Computed values

Within r2SCAN meta-GGA, Ni on Zn's site in wurtzite ZnO in P63mc (net spin 3 μB at charge +1 and 2 μB at charge 0) (remark: the carrier changes its orbital on the way; from an extrapolated curve; such barriers missed their lab check, and real ones can be far lower) is found to have an E_b,n (classical, CC diagram, q = +1 before capture) of 0.00 eV.

A nitrogen vacancy neighboring a gallium dopant on an aluminum site in AlN (total spin moment of 0 μB in the +3 charge state and 1 μB in the +2 charge state) was studied in DD-r²SCAN (remark: such barriers missed their lab check, and real ones can be far lower), where its classical h⁺ capture barrier (CCD curve crossing, q_initial = +2) equals 0.01 eV and its Marcus hole-capture barrier, q = +2 equals 0.00 eV.

Within DD-r²SCAN, a carbon dopant on an oxygen site in orthorhombic HfO2 in #29 (at the O site with 4 Hf neighbors (average distance 2.18 Å), spin moment 1 μB in the -1 charge state and 0 μB in the -2 charge state) (remark: from an extrapolated curve; such barriers missed their lab check, and real ones can be far lower) is found to have a classical h⁺ capture barrier (CCD curve crossing, q_initial = -2) of 1.63 eV.

A sodium dopant on an aluminum site in alpha-Al2O3 (net spin moment: 2 μB for charge +2, 3 μB for charge +1, metastable defect configuration for charge +1) was studied in HISS (remark: the spin is unsure; a lower electronic state was found; the carrier changes its orbital on the way; from an extrapolated curve; such barriers missed their lab check, and real ones can be far lower), where its E_b,n (classical, CC diagram, q = +2 before capture) equals 0.50 eV, its activation barrier for capture of an electron at charge +2, Marcus model equals 0.25 eV, its classical h⁺ capture barrier (CCD curve crossing, q_initial = +1) equals 0.87 eV and its Marcus hole-capture barrier, q = +1 equals 1.02 eV.

Within HISS, a gallium vacancy neighboring a sulfur dopant on an oxygen site in beta-Ga2O3 in #12 (with the Ga site 4-coordinated by O (⟨d⟩ = 1.84 Å) and the O site 3-coordinated by Ga (⟨d⟩ = 1.87 Å), net spin moment 1 μ_B at q = +2, 0 μ_B at q = +1, q = +1 metastable) (remark: it has rearranged away from the named sites; one charge is never the lowest (negative U); the same atoms are lower as another defect; such barriers missed their lab check, and real ones can be far lower) is found to have an E_b,n (classical, CC diagram, q = +2 before capture) of 0.00 eV and an activation barrier for capture of an electron at charge +2, Marcus model of 0.00 eV.

An iridium dopant on an indium site in bixbyite In2O3 (at the In site with 6 O neighbors (average distance 2.18 Å), spin moment 1 μB in the +1 charge state and 0 μB in the 0 charge state) was studied in DD-r²SCAN (remark: the carrier changes its orbital on the way; the host also self-traps holes; from an extrapolated curve; such barriers missed their lab check, and real ones can be far lower), where its classical h⁺ capture barrier (CCD curve crossing, q_initial = 0) equals 1.14 eV.